DFT results

When Si₂H₆ on Mo(110) with one threefold-hollow O per two surface Mo atoms in a (2×1) arrangement (molecular adsorption, coverage 0.89 nm⁻²) is calculated with r2SCAN+rVV10 (remark: partly dissociated, with a bond stretched by over 18%; some Bader basins are ill defined), the Bader charge on the adsorbate (net, positive for electron loss) is -0.39 e.
We ran rev-vdW-DF2 on CCH₂CH₂CCCH₂CHC* on Ru(0001) and found that its Bader charge on the adsorbate (net) is -1.26 e, its work function change upon adsorption at one adsorbate per 1.02 nm² is -0.92 eV and its highest harmonic vibrational frequency of the adsorbate is 3030 cm⁻¹.
When GeH₂ adsorbate on the (101) surface of α-cristobalite SiO₂ with a single silanol coverage of 4.9 per nm² (molecular adsorption, coverage 0.61 nm⁻²) is calculated with r2SCAN+rVV10 (remark: at best metastable, as a reacted form is lower in r2SCAN+rVV10), the Bader charge on the adsorbate (net, positive for electron loss) is 0.04 e and the change in vacuum level on adsorption is 0.13 eV.